DFT results

Crystal  Symmetry  Method  Average volume per atom [Å³ per atom]
Sc3RuPt2  #164  PET-OMAD-S (machine-learned potential)  16.7